Calculated properties

crystal; symmetry; functional; calculated minimum direct band gap [eV]; calculated density [g cm⁻³]; energy above the lowest-energy combination of other phases [meV/atom]
Bi2CdZrO6; R3; HSE06; 4.44; 7.91; 52